DFT results

Compound & System & Method & Remark & Log10 of the rate constant in s⁻¹ (200 °C) & Log10 of the rate constant in s⁻¹ (300 °C) & Log10 of the rate constant in s⁻¹ (400 °C) \\
\hline
F migration toward the interior of Ti5Si3 at its Si/Ti-terminated (0001) facet & 2.1 F nm⁻², initial state: lowest-energy site ≤ 2.15 Å deep, final state: lowest-energy site 2.15–4.3 Å deep & rev-vdW-DF2 + harmonic transition-state theory & not checked against measurements; not fully relaxed & -5.8 & -2.6 & -0.3 \\